DFT results

| Crystal | Space group | Case | Functional | Density of states within about 0.2 eV of the Fermi level [states/eV per atom] |
|---|---|---|---|---|
| ThCr2Si2-type ScCo<sub>2</sub>Si<sub>2</sub> | - | (100) face, 3.7 Å film | DFT-PBE | 0.922 |
| HfTiC2 | R-3m | (10-10) surface, 5.5 Å film | DFT (r2SCAN) | 0.614 |